We ran LC-ωPBE + transition-state theory with a kT/h prefactor on a dangling bond of Ge3≡Ge• type near the Ge(001)/GeO$_2$ interface (1.5 Å into the Ge from interface 2, total charge 0, reaction: Ge• + NH3 → Ge-NH2 + H) (remark: one path at one site in one model; the bonds that change differ from those named; the released atom ends up bonded, not free; an end point may not be fully relaxed; may include a change elsewhere in the stack; not checked against measurements) and found that its log10(k$_{forward}$ [s⁻¹]), ZPE included, at 125 °C is 3.4, its log10(k$_{forward}$ [s⁻¹]), ZPE included, at 400 °C is 7.5, its common logarithm of the zero-point-corrected back-reaction rate in s⁻¹ at 125 °C is -5.5 and its common logarithm of the zero-point-corrected back-reaction rate in s⁻¹ at 400 °C is 2.3.
When near-interfacial oxygen vacancy in the Al$_2$O$_3$/GaN(0001) system (1.7 Å into the amorphous Al2O3 from interface 2, the N face, (000-1), of GaN against Al2O3, total charge +1, reaction: H in the O vacancy → the vacancy + H on a nearby anion) is calculated with r2SCAN + transition-state theory with a kT/h prefactor (remark: one path at one site in one model; not checked against measurements), the log10(k$_{forward}$ [s⁻¹]), ZPE included, at 125 °C is -29.1, the log10(k$_{forward}$ [s⁻¹]), ZPE included, at 400 °C is -11.7, the common logarithm of the zero-point-corrected back-reaction rate in s⁻¹ at 125 °C is 7.8 and the common logarithm of the zero-point-corrected back-reaction rate in s⁻¹ at 400 °C is 10.1.
We ran HISS + transition-state theory with a kT/h prefactor on an O vacancy near the interface of an amorphous Al$_2$O$_3$ layer on a MoS$_2$ monolayer (3.7 Å into the amorphous Al2O3 from interface 1, total charge +1, reaction: H in the O vacancy → the vacancy + H on a nearby anion) (remark: one path at one site in one model; not checked against measurements) and found that its log10(k$_{forward}$ [s⁻¹]), ZPE included, at 125 °C is -29.5, its log10(k$_{forward}$ [s⁻¹]), ZPE included, at 400 °C is -12.0, its common logarithm of the zero-point-corrected back-reaction rate in s⁻¹ at 125 °C is 10.3 and its common logarithm of the zero-point-corrected back-reaction rate in s⁻¹ at 400 °C is 11.6.
We ran r2SCAN + transition-state theory with a kT/h prefactor on Si• with Ge, O and Si back bonds near the interface of HfO$_2$/SiO$_2$ on Si$_{0.5}$Ge$_{0.5}$(001) coherently strained to Si (0.7 Å into the Si0.5Ge0.5 from interface 1, the upper (001) face of Si0.5Ge0.5 against SiO2, total charge +1, reaction: Si-H + H in a bond of the channel → bare Si + H2) (remark: one path at one site in one model; the same calculation in HSE06 missed its lab check) and found that its log10(k$_{forward}$ [s⁻¹]), ZPE included, at 125 °C is 4.1, its log10(k$_{forward}$ [s⁻¹]), ZPE included, at 400 °C is 7.9, its common logarithm of the zero-point-corrected back-reaction rate in s⁻¹ at 125 °C is 3.9 and its common logarithm of the zero-point-corrected back-reaction rate in s⁻¹ at 400 °C is 7.8.
We ran RPBE + transition-state theory with a kT/h prefactor on a Si3≡C• dangling bond near the SiO$_2$/4H-SiC(1$\bar{1}$00) interface (1.2 Å into the 4H-SiC from interface 2, total charge 0, reaction: C• + H2 → C-H + H) (remark: one path at one site in one model; the same calculation in HSE06 missed its lab check) and found that its log10(k$_{forward}$ [s⁻¹]), ZPE included, at 125 °C is 0.3, its log10(k$_{forward}$ [s⁻¹]), ZPE included, at 400 °C is 5.7, its common logarithm of the zero-point-corrected back-reaction rate in s⁻¹ at 125 °C is 6.1 and its common logarithm of the zero-point-corrected back-reaction rate in s⁻¹ at 400 °C is 9.1.
When a Si dangling bond (backed by two Si and one Ge, a centre of the Pb family) near the interface of SiO$_2$ on Si$_{0.5}$Ge$_{0.5}$(001) with the in-plane lattice parameter of the Si$_{0.5}$Ge$_{0.5}$ fixed to that of Si (0.9 Å into the Si0.5Ge0.5 from interface 1, total charge 0, reaction: Si-H → bare Si + H in a nearby bond) is calculated with HISS + transition-state theory with a kT/h prefactor (remark: one path at one site in one model; more than one step, with one saddle converged; the same calculation in HSE06 missed its lab check), the log10(k$_{forward}$ [s⁻¹]), ZPE included, at 125 °C is -22.4 and the log10(k$_{forward}$ [s⁻¹]), ZPE included, at 400 °C is -7.7.
We ran RPBE + transition-state theory with a kT/h prefactor on a Ga dangling bond back-bonded to three N atoms near the interface of SiO$_2$ on the polar faces of GaN (0.7 Å into the GaN from interface 1, the Ga face, (0001), of GaN against SiO2, total charge 0, reaction: among the atoms of Ga-H + HCl, a step that breaks Ga-H and O-H and forms Ga-Cl and H-H) (remark: one path at one site in one model; a more direct path may be much lower; not checked against measurements) and found that its log10(k$_{forward}$ [s⁻¹]), ZPE included, at 125 °C is 8.8, its log10(k$_{forward}$ [s⁻¹]), ZPE included, at 400 °C is 10.7, its common logarithm of the zero-point-corrected back-reaction rate in s⁻¹ at 125 °C is 7.1 and its common logarithm of the zero-point-corrected back-reaction rate in s⁻¹ at 400 °C is 9.7.
When a Si dangling bond (backed by three Si) near the interface of SiO2 on Si(001) (model 3) (0.8 Å into the Si from interface 2, total charge 0, reaction: Si• + H2O → Si-OH + H) is calculated with RPBE + transition-state theory with a kT/h prefactor (remark: one path at one site in one model; the bonds that change differ from those named; the released atom ends up bonded, not free; an end point may not be fully relaxed; the reactants have a lower arrangement; not checked against measurements), the log10(k$_{forward}$ [s⁻¹]), ZPE included, at 125 °C is 4.3 and the log10(k$_{forward}$ [s⁻¹]), ZPE included, at 400 °C is 8.0.